1. LaLuTaNbO8 (space group #3), biaxially strained by -2% in the (010) plane: r2SCAN effective mass of electrons 2.58 mₑ
2. Sn2SO5 (space group #12), fixed Pb2SO5 cell: SCAN effective mass of electrons 0.60 mₑ
3. InGaS2 (space group #160): PBEsol+D3(BJ) (remark: doubtful) effective mass of electrons 0.14 mₑ
4. Ga5P2As3 (space group #8), uniaxial strain ∥ [100]: +1.5%: PBEsol effective mass of electrons 0.05 mₑ
5. thortveitite-type Cd2V2O7: PBEsol effective mass of electrons 1.45 mₑ
6. La2BiAlO6 (space group P-6m2): PBE effective mass of electrons 0.59 mₑ
7. BaSrTiZrO6 (space group #216), biaxially strained by -2.4% in the (001) plane: r2SCAN effective mass of electrons 0.61 mₑ
8. Y2GaAl3N6 (space group #8): PBE effective mass of electrons 0.26 mₑ
9. ScTlS2 (space group #194), +2.4% (10-10) biaxial strain, out-of-plane dimension fixed: PBE (remark: doubtful) effective mass of electrons 1.43 mₑ
10. Pt4SeS7, sheet: GLLB-SC effective mass of electrons 0.85 mₑ
11. NaNbSe2 (space group P63/mmc), +1.2% biaxial strain in the (0001) plane: PBEsol effective mass of electrons 0.54 mₑ
12. Mg5ZnO6 (space group C2/m), +1.2% biaxial strain in the (001) plane: PBEsol effective mass of electrons 0.32 mₑ